Computed values

Task: estimate the HSE06@PBE result for monoclinic Y$_3$AlO$_6$ (Cm) (ε$_{biax}$ = +2.4% in the (001) plane).
Answer: calculated smallest direct gap 5.453 eV

Task: estimate the GGA-PBEsol result for orthorhombic Cu$_3$TaAs$_2$I$_2$ (Cmm2).
Answer: transverse speed of sound in a polycrystal 1.706 km/s and elastic Debye temperature 195.1 K

Task: estimate the LDA (VWN) result for orthorhombic ordered Hf$_{0.75}$Zr$_{0.25}$N (Imm2) (+2% uniaxial strain parallel to [010]).
Answer: density of states within about 0.2 eV of the Fermi level 0.275 states/eV per atom

Task: estimate the GGA-PBEsol result for hexagonal IrCu (P$\bar{6}$m2) (ε$_{biax}$ = +0.75% in the (0001) plane).
Answer: strain normal to the (0001) plane -0.588 %

Task: estimate the PBEsol+D3(BJ) result for MgCdHgSe3 (P3m1).
Answer: hole mass (harmonic mean over directions) 0.140 m_e

Task: estimate the PBEsol+D3(BJ) result for rhombohedral ordered Cd$_{0.5}$Zn$_{0.5}$S (R3m).
Answer: formation energy -0.74 eV/atom

Task: estimate the SevenNet-l3i5 (machine-learned potential) result for rhombohedral Zr$_3$Ge$_3$N$_8$ (R3) (ε$_{biax}$ = +0.8% in the (0001) plane) (remark: doubtful: it relaxed to a cell whose proportions differ from the given one's by over 8%).
Answer: volume 13.0 Å³/atom

Q: What does GGA-PBE give for t-zirconia (ε$_{biax}$ = -1.5% in the (100) plane)?
A: The electron effective mass is 0.79 m_e.

Q: What does SevenNet-0 (machine-learned potential) give for rhombohedral ordered InP$_{0.25}$As$_{0.25}$Sb$_{0.5}$ (R3m)?
A: The volume is 32.2 Å³/atom.

Q: What does PET-MAD-S 1.6 (machine-learned potential) give for rhombohedral NaAgClBr (R3m)?
A: The elastic constant C44 is 12.68 GPa, the Poisson's ratio (Hill average) is 0.349, the longitudinal speed of sound in a polycrystal is 3.392 km/s, the transverse speed of sound in a polycrystal is 1.632 km/s and the elastic Debye temperature is 190.5 K.

Q: What does GGA-PBE give for tetragonal GaTiTaO$_6$ (P4$_2$nm) (at p = 2.5 GPa)?
A: The hole mass (harmonic mean over directions) is 1.867 m_e.

Q: What does GGA-PBEsol give for Co3Cu4Al (P3m1)?
A: The density of states within about 0.2 eV of the Fermi level is 0.625 states/eV per atom, the spin polarisation near the Fermi level is -47.00 % and the largest spin moment on one atom is 1.617 μB.

Task: estimate the GGA-PBE result for TiAl3C3 (P63/mmc) (+2% biaxial strain in the (0001) plane).
Answer: lattice constant a 3.376 Å, lattice constant c 16.16 Å, density 3.432 g/cm³, mean distance to the nearest neighbour 2.060 Å, shortest distance from Al to its first shell of neighbours 1.949 Å and longest distance from Al to its first shell of neighbours 2.062 Å

Q: What does LDA give for IrPtGe2 (Pmn21) (at 12 GPa)?
A: The density of states within about 0.2 eV of the Fermi level is 0.145 states/eV per atom.

Q: What does LDA give for orthorhombic PbZn$_2$Se$_3$ (Immm)?
A: The density of states within about 0.2 eV of the Fermi level is 0.137 states/eV per atom.

Q: What does MACE-MPA-0 (machine-learned potential) give for orthorhombic HfZr$_2$O$_6$ (Immm) (at p = 2.5 GPa)?
A: The volume is 11.1 Å³/atom.